Simulation summary

formula	space group	system	theory	result
B4 Cr1 W3	Amm2	-	DFT-r2SCAN	shear modulus 207 GPa; Young's modulus (Y) 512 GPa; Poisson's ratio (μ) 0.24; D_calc 13.4 g/cm3; incompressibility K 322 GPa; universal anisotropy factor AU 0.15
Au1 S1	C2/c	-	DFT-r2SCAN	N(EF) including spin-orbit coupling 0.27 per eV per atom
Ag1 Br6 In1 Rb1	C2	-	DFT-HSE06	highest Ag on-site moment magnitude within atom-centered spheres 0.33 μ_B; highest Br on-site moment magnitude within atom-centered spheres 0.14 μ_B
P3 Rh1 Si3	P21	-	r2SCAN with spin–orbit coupling	valence-band spin splitting Δv 8 meV; spin-splitting energy ΔE (CB) 16 meV
Cu3 Ge4 In1 Sr2	P-4m2	-	DFT-r2SCAN	λ_dip (reflectance) 580 nm; dip reflectivity R_dip 43 %
Mn5 Ni8 Sn3	R-3m	-	DFT-r2SCAN	maximum ρλ over the transport axes 14.2 ×10⁻¹⁶ Ω m²; transport spin polarization Pt 75 %
Cr2 O8 Rb1 Sc1	C2/m	-	DFT-HSE06	theoretical minimum direct band gap 3.83 eV; theoretical E_gap with SO coupling 3.79 eV
Al4 Ge6 La3	P-3m1	-	DFT-r2SCAN	average Bader volume of La 23.5 Å³; average Bader volume of Al 10.2 Å³; average Bader volume of Ge 31.0 Å³
Au9 Mg2 Zn3	C222	-	DFT-r2SCAN	ε1 at 633 nm -20; imaginary part of the dielectric constant at a wavelength of 633 nm 15
Ag1 Cl5 Ga1 Na1	C2/c	-	r2SCAN with spin–orbit coupling	r2SCAN gap with SOC 3.56 eV
C2 Ni1 Y1	Amm2	-	DFT-r2SCAN	interband ε2 at 0.5 eV 3.8; interband ε2 at 0.75 eV 4.5; interband ε2 at 1 eV 5.2; interband ε2 at 1.25 eV 6.7; interband ε2 at 1.5 eV 11; interband ε2 at 2 eV 16
Al1 Cd2 Li1 Te4	I-4	-	DFT-HSE06	theoretical energy gap 2.37 eV
Bi1 Pt2 Se3	P-3m1	-	r2SCAN+rVV10	4p-projected electron count per Se site in the occupied bands 4.3; EF-referenced center of mass of the occupied Se 4p partial DOS -4.19 eV
Cu1 In2 Te4	C2/m	-	r2SCAN+rVV10	theoretical energy gap 0.00 eV
Ba3 O9 V1 Zr2	C2/m	-	r2SCAN+U	electric field gradient (EFG) Vzz at zirconium nuclei 3.42 ×10²¹ V/m²; η of the EFG at Zr 0.07; modulus of the zirconium nuclear quadrupole coupling e²Qq/h 14.6 MHz; highest-frequency Zr NQR line 4.36 MHz; electric field gradient (EFG) Vzz at vanadium nuclei 3.91 ×10²¹ V/m²; η of the EFG at V 0.00
In8As	I4/mmm	-	DFT-r2SCAN	minimum indium–arsenic bond distance d_min 2.99 Å; dNN(In–In) 3.05 Å
In1 Sb1 Te3	R3m	-	r2SCAN+rVV10	modulus of the antimony nuclear quadrupole coupling e²Qq/h 4.84 MHz; highest-frequency Sb NQR line 1.45 MHz
C13H8Br2ClNO	P-1	-	r2SCAN+rVV10	Bader partial charge averaged over C sites 0.13 e; Bader partial charge averaged over H sites 0.15 e; Bader partial charge averaged over O sites -1.21 e; Bader partial charge averaged over N sites -1.34 e; Bader partial charge averaged over Br sites -0.06 e; Bader partial charge averaged over Cl sites -0.26 e
Fe15Ir	Pm-3m	193Ir Mössbauer spectrum	DFT-r2SCAN	chemical isomer shift of Ir relative to iridium metal 0.99 mm/s; quadrupolar splitting for Ir 0.00 mm/s
Mg5 Sr1 Zn2	Immm	-	DFT-r2SCAN	average Bader volume of Sr 22.5 Å³; average Bader volume of Mg 13.6 Å³; average Bader volume of Zn 50.0 Å³
Ag1 Co2 Sc6	Immm	-	DFT-r2SCAN	dNN(Co–Co) 2.19 Å; minimum scandium–cobalt bond distance d_min 2.53 Å; minimum scandium–silver bond distance d_min 2.85 Å
TaNiRh2	P4/mmm	-	DFT-r2SCAN	ε1 at 633 nm 23; imaginary part of the dielectric constant at a wavelength of 633 nm 39
Bi1 O2 W1	R-3m	-	r2SCAN+U	DOS at EF 0.13 per eV per atom
Mn2 Pt1 S6	C2/m	-	r2SCAN+rVV10	shear modulus 23.0 GPa; Young's modulus (Y) 58.0 GPa; Poisson's ratio (μ) 0.26; D_calc 4.80 g/cm3; incompressibility K 30.7 GPa; universal anisotropy factor AU 6.6